Calculated properties

crystal & symmetry & system & method & result \\
\hline
CsMgAs & P4/nmm, tetragonal & - & HSE06+D3 & theoretical direct gap Eg^dir 1.83 eV; theoretical energy gap including spin-orbit interaction 1.63 eV; volumetric mass density 4.51 g/cm^3; energy relative to the most stable decomposition products -177 meV per atom \\
BaMg2Bi2(001) surface & I4/mmm, tetragonal & - & r²SCAN+rVV10 & E_surf 0.53 J m⁻² \\
Ta2N3 & P-4m2, tetragonal & - & r²SCAN-L & net spin moment 0.00 μ_B/atom \\
Li2TeO4 & R-3c & - & r2SCAN & shear modulus μ 42 GPa; Young's modulus 108 GPa \\
La4ON & P4/nmm & - & r2SCAN & volumetric mass density 6.59 g/cm^3; energy relative to the most stable decomposition products 42 meV per atom; cohesive energy 5.43 eV/atom; electronic DOS g(EF) 0.46 per eV per atom \\
LuRhO3 & R-3, rhombohedral & - & r2SCAN & volumetric mass density 8.98 g/cm^3; energy relative to the most stable decomposition products 131 meV per atom; cohesive energy 5.94 eV/atom \\
AgAl24O36 & P2/m, monoclinic & - & r2SCAN & largest atom-resolved magnetic moment 0.28 μB; magnetisation μ0M 0.00 T; energy change from FM to the most stable non-FM ordering -21.6 meV per magnetic atom \\
K4H(OH)3 & R3m, rhombohedral & - & HSE06 & theoretical direct gap Eg^dir 5.87 eV \\
Zn2BeO3 & Imm2, orthorhombic & - & r2SCAN & volumetric mass density 5.23 g/cm^3; energy relative to the most stable decomposition products 63 meV per atom; cohesive energy 4.54 eV/atom \\
TaTcC2 & Imm2, orthorhombic & - & r2SCAN & formation energy per atom -0.26 eV/atom \\
Sc3HfHgB7 & P-3 & - & r2SCAN & net spin moment 0.00 μ_B/atom \\
Tl2Cu2SnSe4 & Ibam & - & r²SCAN+rVV10 & formation energy per atom -0.36 eV/atom \\
Ti2TaMo3Ru & Pnma & - & r2SCAN & shear modulus μ 84 GPa; Young's modulus 224 GPa \\
FeNi2Zn & I4/mmm, tetragonal & - & r2SCAN & largest atom-resolved magnetic moment 3.11 μB; magnetisation μ0M 1.05 T; absolute spin polarisation at the Fermi level 4 %; energy change from FM to the most stable non-FM ordering 71 meV per magnetic atom \\
Cu3BS3 & Pnma & (210) surface & r²SCAN+rVV10 & ionization potential (IP) 5.27 eV \\
SrAlAsTe & Pca21 & - & HSE06 & theoretical direct gap Eg^dir 2.20 eV; theoretical energy gap including spin-orbit interaction 2.00 eV; volumetric mass density 4.14 g/cm^3; energy relative to the most stable decomposition products 165 meV per atom \\
Y2TaO4(PO4) & I-4m2, tetragonal & - & DD-r²SCANH with spin-orbit coupling & theoretical energy band gap 7.78 eV \\
Sc2GeO5(101) surface & P-1, triclinic & - & r2SCAN & E_surf 1.20 J m⁻² \\
KTlI4 & I4mm, tetragonal & - & r²SCAN+rVV10 & volume per atom 42.9 Å^3/atom \\
Zn3H2O2(001) surface & P-4m2, tetragonal & - & r2SCAN & ionization potential (IP) 6.19 eV \\
KNaBaCu4O8 & P21/m, monoclinic & - & r²SCAN+U & volume per atom 15.1 Å^3/atom \\
Ge2SeS(001) surface & P21/m, monoclinic & - & r²SCAN+rVV10 & E_surf 0.24 J m⁻² \\
KNa3Sr2Te2I4(10-1) surface & C2/m, monoclinic & against: InP & band alignment (HSE06, as a correction to r²SCAN+rVV10) & electron injection barrier from InP at the most stable face (HSE06) 2.84 eV; HSE06 valence band offset (hole barrier) from InP at the most stable surface -0.66 eV; minimum band offset relative to InP (HSE06) -0.66 eV \\
CsLa8Au2Sn2As5Te2 & R-3m, rhombohedral & - & r²SCAN+rVV10 & volumetric mass density 6.66 g/cm^3; energy relative to the most stable decomposition products 40 meV per atom; cohesive energy 4.99 eV/atom; electronic DOS g(EF) 0.24 per eV per atom \\